First-principles data

| compound | space group | case | theory | remark | out-of-plane strain ε⊥ for the (110) orientation [%] |
|---|---|---|---|---|---|
| Rh-Ir-Al compound Rh₃IrAl₄ | No. 123 | under biaxial strain of -1% in the (110) plane | DFT-r2SCAN | - | 0.736 |
| Pt-Ag-Sn compound Pt₄Ag₃Sn | No. 139 | under biaxial strain of +2.4% in the (110) plane | DFT-r2SCAN | - | -2.287 |
| Ta5Ga3 | I4/mcm | +0.8% biaxial strain in the (110) plane | DFT-r2SCAN | - | -0.490 |
| Mn-Co-Ga compound MnCo₅Ga₂ | No. 139 | under biaxial strain of -1% in the (110) plane | DFT-PBEsol | - | 1.444 |
| chalcopyrite CuGaSe2 | I-42d | -1.6% biaxial strain in the (110) plane | DFT-HSE06 | - | 1.298 |
| zircon-type scandium vanadate | No. 141 | under biaxial strain of -3% in the (110) plane | DFT-HSE06 | - | 3.655 |
| cupric oxide | No. 131 | under biaxial strain of +1.5% in the (110) plane | DFT-r2SCAN | - | -2.785 |
| Cr-Rh-Pd compound CrRhPd₆ | No. 123 | under biaxial strain of -3% in the (110) plane | DFT-r2SCAN | doubtful | 4.134 |
| vanadium molybdenum germanide V₂MoGe₂ | No. 127 | under biaxial strain of +2% in the (110) plane | DFT-r2SCAN | - | -1.463 |
| Y-Sc-Au-Cd compound YScAu₂Cd₂ | No. 123 | under biaxial strain of -3% in the (110) plane | DFT-r2SCAN | - | 2.276 |
| TiAl3-type TaPd₃ | - | under biaxial strain of +1% in the (110) plane | DFT-r2SCAN | - | -0.750 |
| Mg-La-Ce-Sn compound MgLa₃Ce₃Sn | No. 115 | under biaxial strain of +2% in the (110) plane | DFT-PBEsol | - | -1.061 |
| Pb₅S₂SeTe₂ | No. 107 | under biaxial strain of +3% in the (110) plane | DFT-r2SCAN | - | -0.829 |
| V-Ru compound V₃Ru₂ | No. 123 | under biaxial strain of -1% in the (110) plane | DFT-r2SCAN | - | 0.940 |
| niobium oxide Nb₄O₅ | No. 137 | under biaxial strain of -1.6% in the (110) plane | DFT-r2SCAN | - | 1.262 |
| Y-Fe-Ga compound YFeGa | No. 129 | under biaxial strain of -2% in the (110) plane | DFT-r2SCAN | - | 0.932 |
| TiTe3 | P4/mmm | +2% biaxial strain in the (110) plane | DFT-PBEsol | - | -0.469 |
| tantalum boride Ta₃B₂ | No. 127 | under biaxial strain of -1.5% in the (110) plane | DFT-r2SCAN | - | 0.999 |
| iridium germanide Ir₈Ge | No. 139 | under biaxial strain of +1% in the (110) plane | DFT-r2SCAN | - | -1.196 |
| Ni₈B₃C | No. 89 | under biaxial strain of +2.4% in the (110) plane | DFT-r2SCAN | - | -1.853 |
| Hf₂Ti₃CN₄ | No. 107 | under biaxial strain of -1% in the (110) plane | DFT-PBEsol | - | 0.395 |
| ordered Mg₀.₂₅Cd₀.₇₅Te | No. 121 | under biaxial strain of -0.75% in the (110) plane | DFT-HSE06 | - | 0.681 |
| Tl₂CuCl₂Br₂ | No. 139 | under biaxial strain of +2% in the (110) plane | DFT-r2SCAN | - | -0.899 |
| ZrSiO4 | I41/amd | +2% biaxial strain in the (110) plane | DFT-HSE06 | - | -2.363 |
| Zr-W-Zn compound Zr₅WZn₂ | No. 139 | under biaxial strain of -1% in the (110) plane | DFT-r2SCAN | - | 1.838 |
| SnGe₄Se₃Te₂ | No. 107 | under biaxial strain of +1% in the (110) plane | DFT-r2SCAN | - | -0.065 |
| Ag-In-Ga compound AgInGa₅ | No. 123 | under biaxial strain of -2.4% in the (110) plane | DFT-r2SCAN | - | 4.213 |
| Rb₂MoOCl₅ | No. 107 | under biaxial strain of -1% in the (110) plane | DFT-r2SCAN | - | 0.933 |
| Mn-Pd compound Mn₇Pd₉ | No. 139 | under biaxial strain of +1.2% in the (110) plane | DFT-PBEsol | not the ground state | -1.152 |
| Cu₂ZnGeTe₄ | No. 121 | under biaxial strain of -0.5% in the (110) plane | DFT-r2SCAN | - | 0.380 |
| HfZrPt2Pd4 | P4/mmm | +1.6% biaxial strain in the (110) plane | DFT-r2SCAN | - | -1.666 |
| Ti-Co-Cu compound Ti₄CoCu | No. 123 | under biaxial strain of +0.5% in the (110) plane | DFT-PBEsol | - | -0.516 |